Q: What does r2SCAN give for CaPb2O3 (I4/mmm)?
A: The ρ is 8.07 g/cc, the E_compound − E_competing phases is 136 meV per atom and the cohesive energy per atom is 4.48 eV per atom.

Task: estimate the r2SCAN+rVV10 result for KNaAl2Te4 (I-4, no. 82).
Answer: ρ 3.84 g/cc, E_compound − E_competing phases 40 meV per atom and cohesive energy per atom 3.29 eV per atom

Task: estimate the r2SCAN+U result for K2MnBr2F4 (C2/m, no. 12).
Answer: ρ 3.19 g/cc

Q: What does r2SCAN give for SbI3 (C2/m, no. 12)?
A: The ρ is 4.66 g/cc, the E_compound − E_competing phases is 19 meV per atom and the cohesive energy per atom is 1.95 eV per atom.
In the lab, SbI3 (R-3) shows a density of 4.85 g/cm³ (299 K) and a cohesive energy of 1.73 eV per atom (heats of formation).

Q: What does r2SCAN give for Sc5Ga3O12 (Ia-3d, no. 230)?
A: The ρ is 4.63 g/cc, the E_compound − E_competing phases is 86 meV per atom and the cohesive energy per atom is 6.25 eV per atom.

Task: estimate the r2SCAN result for CsBiMo2O8 (Pccm, no. 49).
Answer: ρ 5.44 g/cc, E_compound − E_competing phases -17 meV per atom and cohesive energy per atom 5.14 eV per atom

Q: What does optB86b-vdW give for RbPd2Se3 (P-3m1)?
A: The ρ is 5.57 g/cc and the E_compound − E_competing phases is 20 meV per atom.

Q: What does r2SCAN give for Rb2Br3ClF2 (P4mm, no. 99)?
A: The ρ is 3.48 g/cc, the E_compound − E_competing phases is 3 meV per atom and the cohesive energy per atom is 2.57 eV per atom.

Task: estimate the r2SCAN+rVV10 result for Sc2InN (P63/mmc, no. 194).
Answer: ρ 5.35 g/cc, E_compound − E_competing phases 42 meV per atom, cohesive energy per atom 5.34 eV per atom and total DOS at the Fermi energy 0.54 per eV per atom

Q: What does r2SCAN give for NaAg2 (Fd-3m, no. 227)?
A: The ρ is 6.40 g/cc and the total DOS at the Fermi energy is 0.29 per eV per atom.

Q: What does r2SCAN+rVV10 give for LiGaH4 (I41/a, no. 88)?
A: The ρ is 2.35 g/cc, the E_compound − E_competing phases is 42 meV per atom and the cohesive energy per atom is 2.45 eV per atom.

Q: What does PBEsol give for Cs2Mo3Te3 (P-6m2)?
A: The ρ is 6.25 g/cc and the total DOS at the Fermi energy is 0.45 per eV per atom.